Calculated properties

With DFT (r2SCAN), we obtain for a (1 1 0)-oriented surface of tetragonal Y3AgZn2 (P4/mmm, no. 123) (10.0 Å film) an avg. NN distance r_NN of 3.010 Å, a slab thickness between the outermost nuclei of 7.635 Å and a shortest interatomic distance of 2.990 Å.
With hybrid DFT (HSE06), we obtain for a (11-20)-oriented surface of trigonal In4PAsSb2 (P3m1, no. 156) (4.4 Å film) an ionization potential (IP) of 5.59 eV.
With DFT (r2SCAN), we obtain for a (0 1 0)-oriented surface of monoclinic Ca2ScBiO6 (P21/c, no. 14) (11.5 Å film) a theoretical band gap E_g of 1.62 eV.
Calculations on a Ba_Sr center in orthorhombic Sr2IrPt3Ge4 (C222, no. 21) (1 in 6) with DFT (r2SCAN) yield a unit-cell parameter a of 6.095 Å, a lattice parameter b of 6.098 Å, a cell parameter along the c axis of 10.48 Å, an average of the 16 shortest interatomic distances from the doping site of 3.374 Å and a ΔV_atom/V_atom of 1.136 %.
With PET-OMat-S (machine-learned potential), we obtain for Pt2AuSn4 (R-3m) an E_form of -0.43 eV per atom.
Calculations on Ag substituting for Zn in Be2ZnTe3 (Cc) (1 in 6) with r2SCAN+SOC (remark: doubtful: it includes the strain energy of another functional's geometry) yield a ΔE_sub of 1.51 eV.
With DFT-LDA, we obtain for Mg substituting for Li (next to 6 Cl) in Li4Cl3Br (Pm-3m) (1 in 32) a net μ_spin per cell of 1 Bohr magnetons and a highest spin moment of any atom of 0.200 Bohr magnetons.
Calculations on monoclinic Mg3Ir2Cu (C2/m, no. 12) with DFT (r2SCAN) yield a unit-cell parameter a of 4.291 Å, a lattice parameter b of 12.95 Å and a cell parameter along the c axis of 3.187 Å.
With DFT (r2SCAN), we obtain for tetragonal Ta2AgPd3Cu2 (I4/mmm, no. 139) a V/N of 15.0 Å³/atom.
With hybrid DFT (HSE06), we obtain for a (0 1 0)-oriented surface of orthorhombic Ag7Zn2Ga2 (Imm2, no. 44) (5.9 Å film) a work function Φ of 4.13 eV.
Calculations on tetragonal SrMnPdAs2 (I-4m2, no. 119) with MACE-MPA-0 (machine-learned potential) (remark: doubtful: it relaxed to a cell whose proportions differ from the given one's by over 8%) yield a V/N of 21.2 Å³/atom.
With DFT (PBEsol), we obtain for a Sc_Hf center in cubic HfRh3B (Pm-3m, no. 221) (1 in 7) a theoretical occupied-unoccupied gap of 0.000 eV.
With DFT (PBEsol), we obtain for Sc10Bi5Sb3Te2 (Amm2) an E_form of -0.90 eV per atom.
With DFT (PBEsol), we obtain for a (1 1 0)-oriented surface of tetragonal Zr5VRu4 (P4/mmm, no. 123) (9.1 Å film) (remark: doubtful) a work function Φ of 4.17 eV.
With DFT (PBEsol), we obtain for a (11-20)-oriented surface of rhombohedral La2PtAl (R3m, no. 160) (13.6 Å film) a density of states within about 0.2 eV of the Fermi energy of 0.900 states/eV per atom.
With DFT (PBEsol), we obtain for Y3Rh2AuIn3 (P-62m) an E_form of -0.76 eV per atom.
Calculations on a Ta_Zr center in tetragonal Zr4PtSi (P4/mcc, no. 124) (12.5% Ta) with HSEsol yield a density of states within about 0.4 eV of the Fermi energy of 0.642 states/eV per atom.
With rev-vdW-DF2, we obtain for a (1 0 0)-oriented surface of orthorhombic NbW4Mo2 (Fmm2, no. 42) (7.9 Å film) a work function Φ of 4.18 eV.
With r2SCAN+rVV10, we obtain for Cr3N (P312) a density of states within about 0.4 eV of the Fermi energy of 0.956 states/eV per atom.
Calculations on a Zn_Al center in tetragonal Ba3AlO5 (I4/mcm, no. 140) (1 in 8) with DFT (r2SCAN) yield a unit-cell parameter a of 7.219 Å, a cell parameter along the c axis of 11.71 Å, an average of the 4 shortest interatomic distances from the doping site of 1.874 Å and a ΔV_atom/V_atom of 0.203 %.
Calculations on Au substituting for Ir in TiFe2Ir (F-43m) (1 in 8) with DFT (PBEsol) yield a ΔE_sub of 1.25 eV.
With DFT (PBEsol), we obtain for a (1 0 0)-oriented surface of orthorhombic WMo3C4 (Pmn21, no. 31) (7.2 Å film) (remark: doubtful: the k-mesh, or the interpolation on it, may be too coarse) a density of states within about 0.2 eV of the Fermi energy of 0.408 states/eV per atom.
Calculations on monoclinic Ga6PSb4As (C2, no. 5) with DFT (PBEsol) yield a B_0 of 58 GPa.
Calculations on a Sn_Pd^{×} center in tetragonal LaPdAuSn2 (P4/nmm, no. 129) (30-atom cell, from the pure elements) with DFT (r2SCAN) yield an energy of formation of 1.86 eV.
Calculations on a Cd_Ga center in tetragonal ZrNbGa (I4/mmm, no. 139) (1 in 10) with hybrid DFT (HSE06) yield a ΔE_sub of 2.05 eV.
With DFT (r2SCAN), we obtain for a Ti_In center in monoclinic InGa3As2Sb2 (C2, no. 5) (1 in 4) a ΔE_sub of 0.44 eV.
Calculations on a Cd_Ga center (site 2 of 3) in tetragonal Ca2Ir3ZnGa4 (P-4m2, no. 115) (1 in 16) with hybrid DFT (HSE06) yield a density of states within about 0.4 eV of the Fermi energy of 0.364 states/eV per atom.
Calculations on a Mn_Ru center in cubic RuNi7 (Fm-3m, no. 225) (1 in 4) with DFT (PBEsol) yield a ΔE_sub of -0.84 eV.
Calculations on a sheet of Ge2ZrF8 (C2/m) (1 layer) with rVV10 yield an ionization potential (IP) of 7.31 eV.
Calculations on a Vac_Ta^{×} center (next to 8 Ta) in tetragonal Ti2Ta5Nb (I4/mmm, no. 139) (32-atom cell) with DFT (r2SCAN) yield a density of states within about 0.4 eV of the Fermi energy of 1.357 states/eV per atom.
With DFT (PBEsol), we obtain for NiCuSn6 (R-3) a unit-cell parameter a of 6.188 Å, a cell parameter along the c axis of 16.26 Å, a ρ of 7.711 g/cc, an avg. NN distance r_NN of 2.531 Å and a shortest interatomic distance of 2.519 Å.
With BLYP, we obtain for the (010) surface of HfZrBi (Pnma) (7.8 Å film) a density of states within about 0.2 eV of the Fermi energy of 0.998 states/eV per atom.